Calculated properties

With DFT (r2SCAN), we obtain for V6RuIr5 [Cmmm] a bulk modulus K of 270 GPa. With r2SCAN+rVV10, we obtain for triclinic C₁₂H₇F₄I₂NO [P-1] a me* (18° from [1−10]) of 1.8 m0, a me* (10° from [01−1]) of 3.9 m0 and a me* (11° from [111]) of 7.2 m0. With DFT (r2SCAN), we obtain for monoclinic LaFeGeSi [P2₁/m] a Ge 4s orbital occupancy per atom of 1.4, an occupied Ge 4s band center relative to the Fermi level of -8.61 eV, a Ge 4p orbital occupancy per atom of 2.8, an occupied Ge 4p band center relative to the Fermi level of -2.75 eV, a Si 3p orbital occupancy per atom of 2.9 and an occupied Si 3p band center relative to the Fermi level of -3.50 eV. Calculations on monoclinic Na₅US₅ [C2/m] with DFT (r2SCAN) yield a me* along b of 3.6 m0 and a me* (24° from [101]) of 27 m0. With r2SCAN+rVV10, we obtain for monoclinic C₆H₂₀N₂O₈P₂ [P2₁/c] an electron density-of-states effective mass of 1.9 m0, an effective density of states in the conduction band at room temperature of 6.4e+19 per cm³, an energy of the next conduction band above the lowest one of 0.07 eV, a hole mass of 7.5 m0, a valence-band density-of-states effective mass of 12 m0 and a valence band effective density of states Nv at room temperature of 9.9e+20 per cm³. With hybrid DFT (HSE06), we obtain for monoclinic Hf₂TiTe₄ [C2/m] a calculated energy gap of 0.00 eV. With DFT (r2SCAN), we obtain for orthorhombic Ca₄CuZn₃ [Pmm2] a Ca 3d contribution to N(EF) in states per eV per Ca atom of 0.65, a Cu 3d contribution to N(EF) in states per eV per Cu atom of 0.056 and a Zn 3d contribution to N(EF) in states per eV per Zn atom of 0.006. With DFT (r2SCAN), we obtain for orthorhombic BaPtIn₄ [Cmcm] a volume-normalised absorption cross-section of a small spherical particle in water over 400–700 nm of 20 μm²/μm³ and a volume-normalised absorption cross-section of a small spherical particle in water over 700–1350 nm of 3.7 μm²/μm³.